Simulation summary

r2SCAN+rVV10 gives Tc6Sn2Sb3As9 (C2) a lowest optical vibration at Γ of 80 cm⁻¹ and a highest vibration at Γ, with the longitudinal shift of 312 cm⁻¹. r2SCAN+rVV10 predicts that RbBiCl3F (Pmma) has a lowest optical vibration at Γ of -26 cm⁻¹ and a highest vibration at Γ, with the longitudinal shift of 370 cm⁻¹. r2SCAN+rVV10 predicts that ScTe2O5Cl (P-1) has a lowest optical vibration at Γ of 32 cm⁻¹, a highest vibration at Γ, with the longitudinal shift of 955 cm⁻¹ and a least principal static permittivity of 9.50. r2SCAN+rVV10 predicts that lutetium oxyfluoride (R-3m) has a lowest optical vibration at Γ of 96 cm⁻¹, a highest vibration at Γ, with the longitudinal shift of 619 cm⁻¹ and a least principal static permittivity of 6.65. r2SCAN+rVV10 predicts that Ag2GeS3 (Cmc21) has a lowest optical vibration at Γ of 23 cm⁻¹, a highest vibration at Γ, with the longitudinal shift of 444 cm⁻¹ and a mean frequency of the polar vibrations of 98 cm⁻¹. r2SCAN+rVV10 gives RuAsP (P21/c) a lowest optical vibration at Γ of 109 cm⁻¹, a highest vibration at Γ, with the longitudinal shift of 448 cm⁻¹ and a mean frequency of the polar vibrations of 245 cm⁻¹. r2SCAN+rVV10 gives LiGeI3 (R3c) a lowest optical vibration at Γ of 4 cm⁻¹, a highest vibration at Γ, with the longitudinal shift of 239 cm⁻¹ and a mean frequency of the polar vibrations of 4 cm⁻¹. r2SCAN+rVV10 predicts that KLiF2 (Pbca) has a lowest optical vibration at Γ of 9 cm⁻¹ and a highest vibration at Γ, with the longitudinal shift of 635 cm⁻¹. r2SCAN+rVV10 predicts that Rb2KTlCl4 (R3m) has a lowest optical vibration at Γ of 46 cm⁻¹, a highest vibration at Γ, with the longitudinal shift of 190 cm⁻¹ and a mean frequency of the polar vibrations of 71 cm⁻¹. r2SCAN+rVV10 predicts that K3Ba3AsP2 (Imm2) has a lowest optical vibration at Γ of 62 cm⁻¹, a highest vibration at Γ, with the longitudinal shift of 228 cm⁻¹ and a mean frequency of the polar vibrations of 152 cm⁻¹. DFT (r2SCAN) gives KCuP (P-6m2) a lowest optical vibration at Γ of 105 cm⁻¹ and a highest vibration at Γ, without the longitudinal shift of 340 cm⁻¹. r2SCAN+rVV10 gives Na4Si3B3O12Cl (P-43n) a lowest optical vibration at Γ of 75 cm⁻¹ and a highest vibration at Γ, with the longitudinal shift of 1173 cm⁻¹. r2SCAN+rVV10 predicts that lithium metaphosphate (Cc) has a lowest optical vibration at Γ of 102 cm⁻¹ and a highest vibration at Γ, with the longitudinal shift of 1346 cm⁻¹. r2SCAN+rVV10 predicts that LiAlGeO4 (R3) has a lowest optical vibration at Γ of 89 cm⁻¹ and a highest vibration at Γ, with the longitudinal shift of 958 cm⁻¹. r2SCAN+rVV10 gives CsAuSe2 (C2/c) a lowest optical vibration at Γ of 21 cm⁻¹ and a highest vibration at Γ, with the longitudinal shift of 265 cm⁻¹. r2SCAN+rVV10 gives NaRhTe2 (R-3m) a lowest optical vibration at Γ of 104 cm⁻¹ and a highest vibration at Γ, with the longitudinal shift of 205 cm⁻¹. r2SCAN+rVV10 gives LiNbRhGa (F-43m) a lowest optical vibration at Γ of 193 cm⁻¹ and a highest vibration at Γ, with the longitudinal shift of 444 cm⁻¹. r2SCAN+rVV10 gives Ga2Se2S (Imm2) a lowest optical vibration at Γ of 83 cm⁻¹, a highest vibration at Γ, with the longitudinal shift of 424 cm⁻¹ and a mean frequency of the polar vibrations of 145 cm⁻¹. r2SCAN+rVV10 gives Sb2S3 (P21/m) a lowest optical vibration at Γ of 22 cm⁻¹, a highest vibration at Γ, with the longitudinal shift of 350 cm⁻¹ and a mean frequency of the polar vibrations of 55 cm⁻¹. r2SCAN+rVV10 predicts that CsCuTe (P63/mmc) has a lowest optical vibration at Γ of 41 cm⁻¹ and a highest vibration at Γ, with the longitudinal shift of 185 cm⁻¹. r2SCAN+rVV10 gives TlLuW2O8 (P-3m1) a lowest optical vibration at Γ of 26 cm⁻¹ and a highest vibration at Γ, with the longitudinal shift of 1009 cm⁻¹. r2SCAN+rVV10 gives lithium metaborate (I-42m) a lowest optical vibration at Γ of 76 cm⁻¹ and a highest vibration at Γ, with the longitudinal shift of 1551 cm⁻¹. DFT (LDA) predicts that VCuBe4 (P-3m1) has a lowest optical vibration at Γ of 159 cm⁻¹ and a highest vibration at Γ, without the longitudinal shift of 830 cm⁻¹. r2SCAN+rVV10 predicts that LaZnAsTe (R3m) has a lowest optical vibration at Γ of 49 cm⁻¹ and a top vibration frequency of 230 cm⁻¹. r2SCAN+rVV10 gives Al2TeSe4 (I4/m) a lowest optical vibration at Γ of 94 cm⁻¹ and a highest vibration at Γ, with the longitudinal shift of 418 cm⁻¹. DFT-PBEsol gives LaMnH9 (P-6m2) a lowest optical vibration at Γ of 164 cm⁻¹, a highest vibration at Γ, without the longitudinal shift of 1821 cm⁻¹ and a frequency of H in step with its own copies of 1176 cm⁻¹. r2SCAN+rVV10 predicts that MoSb2O6 (Pc) has a lowest optical vibration at Γ of 54 cm⁻¹ and a highest vibration at Γ, with the longitudinal shift of 957 cm⁻¹. DFT-PBEsol gives RbPtTl4Se2 (P4/mmm) a lowest optical vibration at Γ of 27 cm⁻¹, a highest vibration at Γ, without the longitudinal shift of 128 cm⁻¹ and a frequency of Rb in step with its own copies of 39 cm⁻¹. r2SCAN+rVV10 predicts that NaAuTe (Cmcm) has a lowest optical vibration at Γ of -20 cm⁻¹ and a highest vibration at Γ, with the longitudinal shift of 200 cm⁻¹. r2SCAN+D4 gives RhPS4 (C2/m) a lowest optical vibration at Γ of 105 cm⁻¹ and a highest vibration at Γ, with the longitudinal shift of 615 cm⁻¹. r2SCAN+rVV10 gives Ga2SnSiS6 (P1) a lowest optical vibration at Γ of 70 cm⁻¹, a highest vibration at Γ, with the longitudinal shift of 591 cm⁻¹ and a mean frequency of the polar vibrations of 115 cm⁻¹. r2SCAN+rVV10 predicts that K4Po2Te (R-3m) has a lowest optical vibration at Γ of 25 cm⁻¹ and a highest vibration at Γ, with the longitudinal shift of 137 cm⁻¹.